Simulation summary

* amorphous SiO₂ with 4.1×10¹⁴ OH/cm², bis(dimethylamino)dimethylsilane adsorbed, slab cell with a surface area of 1.45 nm²: transition-state theory on HSE06-D3(BJ)//r2SCAN+rVV10 (remark: not checked against measurements; one patch of a glass that a learned potential made; the slab has a lower form) Arrhenius activation energy of molecular desorption (250 °C) 1.20 eV, log10 of the rate constant of molecular desorption in s⁻¹ (150 °C) 5.9, log10 of the rate constant of molecular desorption in s⁻¹ (250 °C) 8.6, log10 of the rate constant of molecular desorption in s⁻¹ (350 °C) 10.4, log10 of the rate constant of molecular desorption in s⁻¹ (450 °C) 11.8